First-principles data

| Formula | Case | Theory | Remark | Interfacial O–Cr contact density (O in the film, Cr in the electrode) [per nm²] | Shortest distance from a film oxygen atom to an electrode chromium atom [Å] | Mean interfacial bond length between film O and electrode Cr [Å] | Interfacial Pb–Cr contact density (Pb in the film, Cr in the electrode) [per nm²] | Shortest distance from a film lead atom to an electrode chromium atom [Å] | Mean interfacial bond length between film Pb and electrode Cr [Å] |
|---|---|---|---|---|---|---|---|---|---|
| ferroelectric t-PbTiO₃(001) (P4mm) between (001)-oriented chromium plates with no voltage across them | 16 cation planes thick, ending in TiO2 below and PbO above, bcc Cr strained to fit the film, abrupt single-domain model, polarized toward the top interface, at the interface that the polarization points toward | r2SCAN+rVV10 | not checked against measurements | 6.6 | 1.98 | 1.98 | 33.2 | 2.59 | 3.21 |